Computed values

| Formula | Symmetry | System | Theory | Result |
|---|---|---|---|---|
| Pt2AuCu | #194 | Zn-on-Cu substitution, 12.5% Zn substitution | r2SCAN meta-GGA | length of lattice vector a 2.771 angstrom; c 18.11 angstrom; mean dopant–neighbour distance over the 12 closest atoms 2.695 angstrom; volumetric strain based on volume per atom 0.218 % |
| GaAlAsSb | #1 | neutral missing As atom (site 2 of 3), 36-atom cell, μi = μi(pure element) | r2SCAN meta-GGA | E_form 4.04 eV |